Calculated properties

With DFT (LDA), we obtain for single-layer GeSe with the SnS-type structure (biaxial strain ε = -4%, relaxation started from a polar configuration) (remark: not checked against measurements) a lattice constant along the armchair direction of 3.865 Å, a length of the zigzag lattice vector of 3.756 Å, a vertical distance between the topmost and bottommost atoms of 2.72 Å, an in-plane polar displacement of the cations along the armchair (AC) direction of 0.096 Å, a 2D polarisation P_∥ parallel to the layer of 164 pC/m and a metal-ion effective charge averaged over its polar off-centering of 7.8 e.